DFT results

Within HSEsol, ZrSnF6 [Fm-3m] is found to have a formation energy from the elements of -3.3 eV per atom.
Hf20Si12ON3 [P-31m] (treated as non-magnetic) was studied in r²SCAN, where its formation energy from the elements equals -1.2 eV per atom.
La10Sn3Bi3 [P-62m] was studied in r2SCAN+rVV10, where its formation energy from the elements equals -0.9 eV per atom.
Within r²SCAN, CaGe3O4 [P-62c] is found to have a formation energy from the elements of -1.8 eV per atom.
Mn2ScO4 [Imma] was studied in r²SCAN, where its formation energy from the elements equals -2.7 eV per atom.
Within HSE06, CuMgInTe3 [Cm] is found to have a formation energy from the elements of -0.6 eV per atom.
Within r²SCAN, DyAl2 [Fd-3m] is found to have a formation energy from the elements of -0.6 eV per atom.
Measurements on ZnS (β, F-43m) find a formation enthalpy of -1.05 eV/atom. Within HSE06, 15R-ZnS [R3m] is found to have a formation energy from the elements of -1.0 eV per atom.
WTe7S8O32 [P1] was studied in r²SCAN, where its formation energy from the elements equals -1.1 eV per atom.
Within r²SCAN, Ba3Sc4O9 [R-3m] is found to have a formation energy from the elements of -3.5 eV per atom.
Ba2CaTeO6 [Fm-3m] was studied in r²SCAN, where its formation energy from the elements equals -2.6 eV per atom.
Zn2SiSe4 [I-42m] was studied in r²SCAN, where its formation energy from the elements equals -0.7 eV per atom.